Computed values

At the GFN1-xTB (tight binding) level, Ge3Si [P63mc, No. 186] (biaxially strained by -1.6% in the (0001) plane) shows a calculated gap between filled and empty levels of 0.000 eV.
According to HSE06, a neutral vacant Mo site (next to 2 S, 1 Se and 3 Te) in a sheet of Mo4S3SeTe4 (periodic cell with 36 atoms) has a calculated gap between filled and empty levels of 0.491 eV, a net spin moment of the cell of 1.995 μB and a largest spin moment on one atom of 0.370 μB.
According to LDA, S substituting for As in chalcopyrite ZnSnAs2 [I-42d] (12.5% S) has a calculated gap between filled and empty levels of 0.000 eV.
At the r²SCANh level, Se replacing Cl in scandium chloride (ScCl3) [R-3, No. 148] (doped at 1 in 24, biaxially strained by +1.5% in the (0001) plane) shows a calculated gap between filled and empty levels of 2.091 eV, a net spin moment of the cell of 1 μB and a largest spin moment on one atom of 0.570 μB.
According to LDA, a neutral vacant Se site in Mo2S2SeTe [P3m1, No. 156] (periodic cell with 24 atoms) has a calculated gap between filled and empty levels of 0.000 eV.
At the LDA level, P replacing N (site 2 of 6) in Al2GaIn3N6 [P1, No. 1] (1 in every 12 substituted) shows a calculated gap between filled and empty levels of 0.048 eV.
At the RPBE level, Pb3Ru4Si [R3, No. 146] shows a calculated gap between filled and empty levels of 0.000 eV.
According to LDA, In2SeS [P-6m2] (under +0.8% of biaxial strain in the (0001) plane) has a calculated gap between filled and empty levels of 0.137 eV.
At the PBEsol level, a neutral Al interstitial in aluminum selenide (Al2Se3) [R3, No. 146] (periodic cell with 40 atoms) shows a calculated gap between filled and empty levels of 0.000 eV.
According to r2SCAN, a neutral P-on-Ga antisite (site 1 of 4) in Ga4AsPSb2 [Pm] (32-atom cell) has a calculated gap between filled and empty levels of 0.000 eV.
At the PBEsol level, Fe replacing Al in AlAsInP [P3m1, No. 156] (1 in every 9 substituted) (remark: doubtful: the moment doesn't fit the electron count, so bands are partly filled on this k-mesh) shows a calculated gap between filled and empty levels of 0.000 eV.
According to r2SCAN, a neutral C vacancy (site 2 of 2) in graphite (C) [P63/mmc] (36-atom cell) has a calculated gap between filled and empty levels of 0.000 eV.
According to PBEsol, a neutral Te interstitial in GeSb2SnTe5 [Cm, No. 8] (periodic cell with 36 atoms) has a calculated gap between filled and empty levels of 0.000 eV.
According to r2SCAN, In replacing Cd in CdNaSb [Pnma, No. 62] (1 in every 8 substituted) has a calculated gap between filled and empty levels of 0.000 eV.
According to HSE06, Na replacing Ba in Ba2H3NO6 [P-62m, No. 189] (1 in every 4 substituted) has a calculated gap between filled and empty levels of 0.000 eV, a net spin moment of the cell of 1 μB and a largest spin moment on one atom of 0.180 μB.
At the r²SCAN+rVV10 level, AsBiGaIn [R3m, No. 160] shows a calculated gap between filled and empty levels of 0.000 eV.
At the PBE level, a neutral Mo-on-Se antisite in WMoS2Se2 [P-6m2] (24-atom cell) shows a calculated gap between filled and empty levels of 0.000 eV.
According to SCAN, C replacing N (next to 4 In and 2 Sc) in AlInN5Sc3 [I4mm, No. 107] (20% C doping) has a calculated gap between filled and empty levels of 0.000 eV.
According to PBEsol+D3, In7P2S7Sb7Te12 [R3, No. 146] (pair in the far arrangement) has a calculated gap between filled and empty levels of 0.000 eV.
At the HSE06 level, Hg3S2Te [P3m1, No. 156] shows a calculated gap between filled and empty levels of 0.000 eV.
According to PBEsol, Nb replacing W (next to 6 Se) in MoSSe3W [P3m1, No. 156] (25% Nb doping) has a calculated gap between filled and empty levels of 0.000 eV.
At the r2SCAN level, a neutral Cd-on-As antisite defect (4-fold site) in As4BaCd4Sr [P-3m1, No. 164] (periodic cell with 30 atoms) (remark: doubtful: the moment doesn't fit the electron count, so bands are partly filled on this k-mesh) shows a calculated gap between filled and empty levels of 0.000 eV.
At the LDA level, MnMoO4 [P2/c] (remark: not the ground state; doubtful: the moment doesn't fit the electron count, so bands are partly filled on this k-mesh) shows a calculated gap between filled and empty levels of 0.000 eV.
According to PBE+D3, As substituting for Se (site 1 of 2) in InGa3Te2Se2 [P3m1] (25% As) has a calculated gap between filled and empty levels of 0.000 eV.